Computed values

[r2SCAN] lutetium tantalate in No. 4: mass density = 10.04 g/cm³, cohesive energy (E_coh) = 7.41 eV per atom; vs lab value: LuTaO4 (phase not stated): density 9.75 g/cm³
[r2SCAN] BiK3OSe3 in No. 160: ΔE_f = -1.06 eV per atom
[r2SCAN+rVV10] thallium calcium bromide in No. 63 (remark: without LO-TO splitting): highest-frequency Γ mode without LO–TO splitting = 220 cm-1
[isotropic Eliashberg theory in r2SCAN] Hg4Ir in No. 229: superconducting critical temperature T_c (isotropic Migdal–Eliashberg, r2SCAN) = 0.7 K
[PBEsol] Ti2Ta5In in P4/mmm: mass density = 13.07 g/cm³, DOS(E_F) = 1.12 per eV per atom
[HSE06 with spin-orbit coupling] NaAg2Bi in P6/mmm: HSE06 band gap including spin–orbit coupling = 0.30 eV
[r2SCAN+rVV10] LiUO2(BO3) in P1: static dielectric constant = 10.5
[r2SCAN] Be16Hf6B7 in No. 225: ΔE_f = -0.10 eV per atom
[DD-RSH-CAM with spin-orbit coupling] chalcopyrite AgGaS2 in I-42d: computed bandgap difference (lowest direct − fundamental, DD-RSH-CAM) = 0.00 eV
[r2SCAN+rVV10] Ba2PI in No. 166: mass density = 4.50 g/cm³, decomposition energy ΔE_d (compound minus competing phases) = -84 meV/atom, cohesive energy (E_coh) = 4.07 eV per atom; vs lab value: density 4.48 g/cm³ (anti-α-NaFeO2 type)
[r2SCAN+rVV10] Zr2HfN4 in No. 166: ΔE_f = -1.84 eV per atom
[PBEsol, for the best-conducting or the mean polarisation] Os2BaB2 in No. 139, wavelength: 633, thickness: 10 (remark: above a zero of ε1 at 1.24 eV that is too damped to count): lowest plasmon energy for the electric field along the most conductive direction or averaged over directions = 12.43 eV
[the Bethe-Salpeter equation for an X-ray absorption spectrum (on r2SCAN's bands)] Si2PF11 in Cm, element: P: Bethe–Salpeter P 1s photoabsorption cross section at the lowest-energy peak = 1.276 Mb
[r2SCAN] 2H-YCuO2 in P63/mmc: shear modulus = 36 GPa, E = 99 GPa
[r2SCAN+rVV10] Mg7Sr2As6 in No. 148: mass density = 3.72 g/cm³, decomposition energy ΔE_d (compound minus competing phases) = 31 meV/atom, cohesive energy (E_coh) = 3.33 eV per atom
[r2SCAN] Ca3Y6Cu5Si5 in R3m: mass density = 4.03 g/cm³, cohesive energy (E_coh) = 4.44 eV per atom